DFT results

[r²SCAN] tin lead germanide SnPbGe2 (Pmn21): lattice parameter a = 4.403 Å, lattice parameter b = 8.819 Å, c-axis lattice parameter = 6.237 Å, ρ = 6.460 g cm⁻³, average distance from each atom to its closest neighbor = 2.676 Å, shortest center-to-vertex distance in the Pb coordination polyhedron = 2.727 Å
[DFT-LDA] PbGeCSe (R3m): atomic volume = 19.4 Å³/atom
[rigid-ion Morse (force field)] barium titanium tin oxide Ba3Ti2SnO9 (Cmmm), at 5 GPa: atomic volume = 12.8 Å³/atom
[GGA-PBEsol] LiNbO3-type LiTaO3, -4.5% biaxial strain in the (0001) plane, other dimensions held: average distance from each atom to its closest neighbor = 1.901 Å, shortest center-to-vertex distance in the Li coordination polyhedron = 1.910 Å, distance from Li to its farthest first-shell neighbor = 2.161 Å
[GGA-PBE] zirconium tin telluride ZrSnTe4, atomically thin sheet, -1% biaxial strain in its plane: strain energy per atom = 1.992 meV atom⁻¹, average in-plane stress σ2D (+ tensile, − compressive) = -0.546 N/m
[DFT-LDA] Sn3CdO4 (Cm): harmonic average of the effective mass of holes over crystal directions = 1.534 m₀
[DFT-LDA] molybdenum rhenium sulfide Mo3ReS8 (Imm2), +2% biaxial strain in the (001) plane, other dimensions held: N(E) within ~0.4 eV of EF = 0.248 states/eV per atom, strain energy per atom = 6.133 meV atom⁻¹, direction-averaged in-plane stress σip (positive for tension) = 2.628 GPa
[DFT-LDA] vanadium selenide VSe2 (P-3m1): magnetic moment = 0.00 Bohr magnetons per atom